Simulation summary

crystal; symmetry; case; method; MLIP migration energy for vacancy-mediated Li diffusion along the most favorable pathway [eV]
Li6ZnCl8; Fm-3m; ion: Li, by: vacancy, directions: 1; a learned potential (on structures that it relaxed and DFT didn't); 0.22